DFT results

tetragonal Pb2Bi2Cu2O4TeSe (No. 129); r²SCAN+rVV10; V/N 18.7 A^3/atom